Compound, Space group, Theory, Electron effective mass m* [m_e]
SrCdS2O8, P-3m1, r²SCAN+rVV10, 0.59